DFT-PBEsol gives HfO$_2$ doped with 12.5% Mo (cation-site basis) in the polar orthorhombic Pca2_1 phase, with 6.25% cation vacancies (cation-site basis) as charge compensation (no applied stress, one SQS realization with cell contents Hf$_{26}$Mo$_4$O$_{64}$) (remark: not checked against measurements) an average high-frequency dielectric constant ε$_∞$ of 5.43.
DFT-r2SCAN predicts that P42/nmc tetragonal HfO$_2$, Mg on 3.12% of cation sites, compensating O vacancies on 1.56% of O sites (epitaxially strained to the (001) plane of the polar phase at -1% biaxial strain, in its own lowest-energy orientation, single Hf$_{31}$MgO$_{63}$ SQS) (remark: not checked against measurements; the tetragonal cell is distorted, and is tetragonal only on average) has an average high-frequency dielectric constant ε$_∞$ of 4.64.
DFT-HSE06 predicts that Yb-doped m-ZrO$_2$ (P21/c), 18.8 cat% Yb, with 4.69% compensating O vacancies (no applied stress, one SQS realization with cell contents Zr$_{26}$Yb$_6$O$_{61}$) (remark: not checked against measurements; the monoclinic phase is strongly distorted) has an average high-frequency dielectric constant ε$_∞$ of 4.31.
r²SCAN+rVV10 gives monoclinic (P21/c) ZrO$_2$ with Sc on 3.12% of cation sites and Cl on 1.56% of anion sites (no applied stress, one SQS realization with cell contents Zr$_{31}$ScO$_{63}$Cl) (remark: not checked against measurements) an average high-frequency dielectric constant ε$_∞$ of 4.93.
DFT (LDA) predicts that Ge-doped tetragonal Hf$_{0.5}$Zr$_{0.5}$O$_2$ (P42/nmc) with 6.25% of the cation sites substituted (epitaxially strained to the (111) plane of the polar phase at +1% biaxial strain, in its own lowest-energy orientation, single Hf$_{15}$Zr$_{15}$Ge$_2$O$_{64}$ SQS) (remark: not checked against measurements) has an average high-frequency dielectric constant ε$_∞$ of 5.30.
DFT (LDA) predicts that Ti-doped tetragonal HfO$_2$ (P42/nmc) with 6.25% of the cation sites substituted (epitaxially strained to the (001) plane of the polar phase at 0% biaxial strain, in its own lowest-energy orientation, single Hf$_{30}$Ti$_2$O$_{64}$ SQS) (remark: not checked against measurements; the tetragonal cell is distorted, and is tetragonal only on average) has an average high-frequency dielectric constant ε$_∞$ of 5.26.
DFT-PBEsol gives HfO$_2$:Yb (Pca2₁, 18.8% cation-site substitution, 4.69% of O sites vacant for charge balance) (no applied stress, one SQS realization with cell contents Hf$_{26}$Yb$_6$O$_{61}$) (remark: not checked against measurements; the polar phase is strongly distorted; a more distorted form of the stress-free polar phase is lower) an average high-frequency dielectric constant ε$_∞$ of 4.92.
DFT-HSE06 gives P42/nmc tetragonal HfO$_2$, Lu on 6.25% of cation sites, compensating O vacancies on 1.56% of O sites (no applied stress, one SQS realization with cell contents Hf$_{30}$Lu$_2$O$_{63}$) (remark: not checked against measurements) an average high-frequency dielectric constant ε$_∞$ of 4.42.
DFT-HSE06 gives Pca2₁ ZrO$_2$ with 6.25% Ta on cation sites and 3.12% N on anion sites (no applied stress, one SQS realization with cell contents Zr$_{30}$Ta$_2$O$_{62}$N$_2$) (remark: not checked against measurements) an average high-frequency dielectric constant ε$_∞$ of 4.83.
DFT-HSE06 gives polar orthorhombic (Pca21) HfO2 with La on 12.5% of the cation sites and compensating vacancies on 3.12% of the O sites (stress-free, one quasi-random Hf28La4O62 cell) (remark: not checked against measurements; the polar phase is strongly distorted) an average high-frequency dielectric constant ε$_∞$ of 4.35.
r²SCAN+rVV10 predicts that P42/nmc tetragonal Hf$_{0.5}$Zr$_{0.5}$O$_2$, Zn on 3.12% of cation sites, compensating O vacancies on 1.56% of O sites (no applied stress, one SQS realization with cell contents Zr$_{16}$Hf$_{15}$ZnO$_{63}$) (remark: not checked against measurements) has an average high-frequency dielectric constant ε$_∞$ of 4.89.
DFT-r2SCAN predicts that Be-doped m-Hf$_{0.5}$Zr$_{0.5}$O$_2$ (P21/c), 3.12 cat% Be, with 1.56% compensating O vacancies (no applied stress, one SQS realization with cell contents Zr$_{16}$Hf$_{15}$BeO$_{63}$) (remark: not checked against measurements) has an average high-frequency dielectric constant ε$_∞$ of 4.63.
DFT (LDA) gives polar orthorhombic (Pca21) Hf0.5Zr0.5O2 with Ga on 3.12% of the cation sites and Ta on 3.12% of the cation sites (stress-free, one quasi-random Hf15Zr15GaTaO64 cell) (remark: not checked against measurements) an average high-frequency dielectric constant ε$_∞$ of 5.35.
DFT-r2SCAN predicts that HfO$_2$:Cd (Pca2₁, 3.12% cation-site substitution, 1.56% of O sites vacant for charge balance) (no applied stress, one SQS realization with cell contents Hf$_{31}$CdO$_{63}$) (remark: not checked against measurements) has an average high-frequency dielectric constant ε$_∞$ of 4.68.
DFT-PBEsol predicts that HfO$_2$ with the monoclinic P21/c structure and dual cation substitution by Lu (12.5%) and Nb (12.5%) (no applied stress, one SQS realization with cell contents Hf$_{24}$Lu$_4$Nb$_4$O$_{64}$) (remark: not checked against measurements) has an average high-frequency dielectric constant ε$_∞$ of 5.16.
r²SCAN+rVV10 predicts that monoclinic (P21/c) Hf0.25Zr0.75O2 with Ge on 3.12% of the cation sites (stress-free, one quasi-random Zr24Hf7GeO64 cell) (remark: not checked against measurements) has an average high-frequency dielectric constant ε$_∞$ of 4.80.